Computed values

hexagonal La2O3, Cu substituting for La, spin magnetic moments of 1 and 0 μB in charge states -1 and -2, respectively by r2SCAN + one-dimensional multiphonon theory with HSE06 coupling (remark: it has rearranged away from the named sites; one vibration describes it poorly; the host also self-traps holes; from an extrapolated curve; other routes probably dominate; near or past the s-wave limit, so it only shows fast capture; depends on where the coupling is taken; such values missed their lab check badly, and real capture can be far faster) → direct MPE hole capture cross section at 300 K (initial charge -2) 5e-13 cm²
step NH3* + Br* → NH2* + HBr* on Mo(321) with a preadsorbed Br coverage of 6.3 nm⁻², A = 1.11 nm² by rev-vdW-DF2 → stretched N-H bond length in the TS geometry (bond breaking) 2.09 angstrom, d(H–Br) at the transition state for the incipient bond 1.47 angstrom, TS imaginary mode frequency with a frozen slab (absolute value) 26 cm^-1, transition-state net Bader charge of the adsorbate -0.50 e, ZPE correction to the forward barrier -0.17 eV
amorphous oxide of Ga and Zn in the atomic ratio 5:1, O atom (bonded to 2 Ga and 1 Zn; 3.21 Å from the defect) at an O vacancy with one H 2.1 Å away (charge -1; as H on metal; the missing O was bonded to 3 Ga; the metals nearest to the vacant site are Ga at 1.5 Å, Ga at 1.6 Å, Ga at 2.1 Å, Ga at 3.2 Å and Zn at 3.3 Å) by DFT (r2SCAN) (remark: such values missed their lab check; a learned potential made the glass; metals trap two of the electrons) → electric quadrupole coupling constant C_Q of the O-17 nucleus -5.08 MHz, quadrupolar asymmetry parameter η_Q 0.80
ZrI4* + AlCl2* → AlCl2I* + ZrI3* on the Al-terminated (110) surface of D0₂₃ ZrAl3 by harmonic transition-state theory on rev-vdW-DF2 (remark: this method missed its lab check on barriers) → base-10 logarithm of the per-site forward rate constant in s⁻¹ at 200 °C and unit coverages 8.3, base-10 logarithm of the per-site forward rate constant in s⁻¹ at 300 °C and unit coverages 9.0, base-10 logarithm of the per-site forward rate constant in s⁻¹ at 400 °C and unit coverages 9.6, log10 of the reverse rate coefficient in s⁻¹ per surface site at 300 °C, for unit coverages of the reacting species 10.6
SiH2Cl2 on TaSi2(10-12) with Si termination and an Br precoverage of 7.9 per nm², A = 1.53 nm² by rev-vdW-DF2 (remark: this method missed its lab check on clean surfaces; the surface itself rearranges; an adsorbed state may be short-lived; it may split as it lands; the layer has a lower arrangement that the search missed; may include a further rebuilding of the surface) → E_ad (negative = bound) -0.32 eV
antipolar orthorhombic (Pbca) ZrO2 doped with 6.25 cat.% Er, charge-compensated by oxygen vacancies on 1.56% of the O sites, ε_xx = ε_yy = +2% referred to the polar phase's (111) plane, this phase's own lowest-energy orientation, one SQS realization, Zr30Er2O63 by r2SCAN+rVV10 (remark: not checked against measurements) → total energy relative to the ferroelectric orthorhombic (Pca2_1) film -3.6 meV per formula unit
clean Si(001)-(2×1) surface, band of the Si-B stretch of BH2 bonded to Si and Sn (one mode per cell) at the reacting site after the step BH3(g) → BH2* + H* (at the two atoms of one dimer (bare Si and bare Sn)), simulation cell of 2.4 nm² by r2SCAN+rVV10 (remark: not checked against measurements; the product may have lower forms) → integrated IR absorption intensity per cell, polarised along the surface normal 0.5 km/mol
hydrolysis of the In–P bond in the InP cluster model In(OH)2(H2O)-PH2 by H2O in aqueous solution, without additional explicit water molecules, etchant 1 mol L⁻¹, hydrolysis route by ωB97M-V/SMD//B3LYP-D4 (remark: this method missed its lab check; the change with temperature is unreliable; the metal has fewer neighbors than in many solids, so may react far more easily than its film; the metal may hold too few waters; ωB97M-V's barriers on metals are below measured ones) → activation free energy at 80 °C (largest rise from the reactants or any earlier minimum) 115.9 kJ/mol, common logarithm of the transition-state theory (TST) rate per bond per second in pure water at 80 °C -4.3, activation free energy at 160 °C (largest rise from the reactants or any earlier minimum) 124.8 kJ/mol, common logarithm of the transition-state theory (TST) rate per bond per second in pure water at 160 °C -2.1
the reaction CH2CH(CH2)N* → CH2CHCH2* + N* on Al-terminated NiAl(100) by optB88-vdW//rev-vdW-DF2 (remark: the same calculation in rev-vdW-DF2 missed its lab check) → activation energy from the adsorbed reactant 1.08 eV
4H-SiC [P63mc], As on Si's site next to P on Si's site, in its lowest form at each charge by DD-r2SCAN (remark: the pair may not be bound; not checked against measurements) → ΔV_rel (q = +2, E_F = E_V) -0.5 Å^3, relaxation volume (charge state +2, electron reservoir at the CBM) 0.5 Å^3, rate of change of the formation energy with equibiaxial tensile strain in (001), charge +2, Fermi level at the top of the valence band -52 meV/%, dE_f/dε for uniaxial stress ∥ [100] (ε > 0 in tension, q = +2, E_F = E_VBM, min. over orientations) -22 meV/%, max. dE_f/dε over orientations (uniaxial stress ∥ [100], tensile ε > 0, q = +2, E_F = E_VBM) -19 meV/%
decomposition of surface-bound CHCCHCHCCH to surface-bound CHCCHCHCC and hydrogen adatom on Rh(100) by harmonic transition-state theory on RPBE//rev-vdW-DF2 → log10 k_fwd (s⁻¹) at 200 °C 5.9, log10 k_fwd (s⁻¹) at 300 °C 7.2, log10 k_fwd (s⁻¹) at 400 °C 8.2, log10 of the reverse rate coefficient in s⁻¹ per surface site at 300 °C, for unit coverages of the reacting species 6.9, base-10 logarithm of the reactive sticking coefficient at 300 °C 0.0
reaction intermediate along the gas-phase insertion pathway from HfF4 and SiHCl to Hf(SiHClF)F3, singlet spin state, old bonds retained alongside the new by ωB97M-V//ωB97X-D3(BJ) (remark: not checked against measurements) → H − H(separated reactants) at 298 K -111.5 kJ/mol